At the transition-state theory on rev-vdW-DF2//r²SCAN+rVV10 level, trimethylgallium adsorbed on a full inhibitor layer of aniline (bound by aniline → C6H6N* + ½ H2; 2.6 per nm²) on bare (110) face of molybdenum (1.54 nm² cell) (remark: not checked against measurements; with estimated vibrations) shows a Arrhenius activation energy of molecular desorption (250 °C) of 0.48 eV, a log10 of the rate constant of molecular desorption in s⁻¹ (150 °C) of 10.3, a log10 of the rate constant of molecular desorption in s⁻¹ (250 °C) of 11.4 and a log10 of the rate constant of molecular desorption in s⁻¹ (350 °C) of 12.2.

At the transition-state theory on r²SCAN+rVV10 level, MoCl5 adsorbed on a full inhibitor layer of trimethoxy(propyl)silane (bound by Si(nPr)(OMe)3 → SiC6H15O3* + ½ H2; 1.9 per nm²), less one molecule per cell, on bare Ru(0001) (1.57 nm² cell) (remark: not checked against measurements; with estimated vibrations) shows a Arrhenius activation energy of molecular desorption (400 °C) of 6.16 eV, a log10 of the prefactor of molecular desorption in s⁻¹ (400 °C) of 18.6, a log10 of the rate constant of molecular desorption in s⁻¹ (250 °C) of -40.8, a log10 of the rate constant of molecular desorption in s⁻¹ (400 °C) of -27.5 and a log10 of the rate constant of molecular desorption in s⁻¹ (550 °C) of -19.1.

At the transition-state theory on r²SCAN+rVV10 level, bis(cyclopentadienyl)dihydridomolybdenum adsorbed on a full inhibitor layer of bis(dimethylamino)dimethylsilane (bound by SiMe2(NMe2)2 + H* → SiC4H12N* + C2H7N; 1.8 per nm²), less one molecule per cell, on amorphous Al2O3 film surface with an areal OH density of 7.2/nm² (1.11 nm² cell) (remark: not checked against measurements; one patch of a glass that a learned potential made; the slab has a lower form; with estimated vibrations) shows a Arrhenius activation energy of molecular desorption (250 °C) of 1.00 eV, a log10 of the prefactor of molecular desorption in s⁻¹ (250 °C) of 17.0, a log10 of the rate constant of molecular desorption in s⁻¹ (150 °C) of 5.1, a log10 of the rate constant of molecular desorption in s⁻¹ (250 °C) of 7.4 and a log10 of the rate constant of molecular desorption in s⁻¹ (350 °C) of 8.9.

At the transition-state theory on optB88-vdW//r²SCAN+rVV10 level, MoCl5 adsorbed on a full inhibitor layer of 1-hexyne (bound by BuCCH → C6H9* + ½ H2; 5.4 per nm²) on bare W(110) (1.48 nm² cell) (remark: not checked against measurements; the adsorbed precursor is ionized, so this holds only at about one per cell; with estimated vibrations) shows a Arrhenius activation energy of molecular desorption (400 °C) of 1.07 eV, a log10 of the rate constant of molecular desorption in s⁻¹ (250 °C) of 6.5, a log10 of the rate constant of molecular desorption in s⁻¹ (400 °C) of 8.9 and a log10 of the rate constant of molecular desorption in s⁻¹ (550 °C) of 10.3.

According to transition-state theory on ωB97M-V//r²SCAN+rVV10, triethylaluminium adsorbed on amorphous SiO2 film surface with an areal OH density of 4.1/nm² (1.45 nm² cell) (remark: not checked against measurements; one patch of a glass that a learned potential made; the slab has a lower form) has a Arrhenius activation energy of molecular desorption (250 °C) of 1.09 eV, a log10 of the rate constant of molecular desorption in s⁻¹ (150 °C) of 6.7, a log10 of the rate constant of molecular desorption in s⁻¹ (250 °C) of 9.2, a log10 of the rate constant of molecular desorption in s⁻¹ (350 °C) of 10.9 and a log10 of the rate constant of molecular desorption in s⁻¹ (450 °C) of 12.1.

At the transition-state theory on r²SCAN+rVV10 level, (cyclopentadienyl)trimethoxohafnium adsorbed on a full inhibitor layer of bis(dimethylamino)dimethylsilane (bound by SiMe2(NMe2)2 + H* → SiC4H12N* + C2H7N; 1.7 per nm²), less one molecule per cell, on amorphous HfO2 with 6.7 OH per nm² (1.19 nm² cell) (remark: not checked against measurements; one patch of a glass that a learned potential made; with estimated vibrations) shows a Arrhenius activation energy of molecular desorption (250 °C) of 1.99 eV, a log10 of the prefactor of molecular desorption in s⁻¹ (250 °C) of 24.1, a log10 of the rate constant of molecular desorption in s⁻¹ (150 °C) of 0.4, a log10 of the rate constant of molecular desorption in s⁻¹ (250 °C) of 4.9 and a log10 of the rate constant of molecular desorption in s⁻¹ (350 °C) of 8.0.

According to transition-state theory on r²SCAN+rVV10, acetic acid adsorbed on OH- and NH-terminated β-Si3N4(0001) (6.0 OH/nm², 6.0 NH/nm²) (1.50 nm² cell) (remark: not checked against measurements; the slab has a lower form) has a Arrhenius activation energy of molecular desorption (250 °C) of 0.73 eV, a log10 of the prefactor of molecular desorption in s⁻¹ (250 °C) of 16.7, a log10 of the rate constant of molecular desorption in s⁻¹ (150 °C) of 8.0, a log10 of the rate constant of molecular desorption in s⁻¹ (250 °C) of 9.7, a log10 of the rate constant of molecular desorption in s⁻¹ (350 °C) of 10.8 and a log10 of the rate constant of molecular desorption in s⁻¹ (450 °C) of 11.6.

According to transition-state theory on r²SCAN+rVV10, MoCl5 adsorbed on a full inhibitor layer of acetic acid (bound by AcOH → C2H3O2* + ½ H2; 5.6 per nm²), less one molecule per cell, on TiN(100) (clean surface) (1.78 nm² cell) (remark: not checked against measurements; with estimated vibrations) has a Arrhenius activation energy of molecular desorption (400 °C) of 3.66 eV, a log10 of the prefactor of molecular desorption in s⁻¹ (400 °C) of 19.3, a log10 of the rate constant of molecular desorption in s⁻¹ (250 °C) of -16.1, a log10 of the rate constant of molecular desorption in s⁻¹ (400 °C) of -8.2 and a log10 of the rate constant of molecular desorption in s⁻¹ (550 °C) of -3.2.

At the transition-state theory on rev-vdW-DF2//r²SCAN+rVV10 level, butylphosphonic acid adsorbed on amorphous Ta2O5 film surface with an areal OH density of 4.7/nm² (1.27 nm² cell) (remark: not checked against measurements; one patch of a glass that a learned potential made; the slab has a lower form) shows a Arrhenius activation energy of molecular desorption (250 °C) of 1.97 eV, a log10 of the rate constant of molecular desorption in s⁻¹ (150 °C) of -2.4, a log10 of the rate constant of molecular desorption in s⁻¹ (250 °C) of 2.1, a log10 of the rate constant of molecular desorption in s⁻¹ (350 °C) of 5.1 and a log10 of the rate constant of molecular desorption in s⁻¹ (450 °C) of 7.3.